DFT results

When TiRu2Si in #225 is calculated with RPBE, the ΔHf is -0.85 eV atom⁻¹.
We ran r2SCAN0 on LiCaAlF6 (LiCAF) in #163 and found that its ΔHf is -3.97 eV atom⁻¹.